compound & case & functional & remark & net atoms-in-molecules (AIM) charge of the adsorbate [e] & ΔΦ$_{ads}$ [eV] & highest harmonic wavenumber of the adsorbate [cm⁻¹] \\
\hline
SiHCl2 adsorbed on Si-terminated CoSi2(111) precovered with 9.0 Cl per nm² & 1.12 nm² cell & rev-vdW-DF2 & may include a further rebuilding of the surface & -0.06 & -0.27 & 2121 \\
SiH$_{2}$Cl adsorption on CoSi(100) terminated by both Co and Si, bearing 1.9 preadsorbed ethylcyclopentadienyl ligands per nm² & 1.56 nm² cell & rev-vdW-DF2 & - & -0.13 & 0.07 & 2120 \\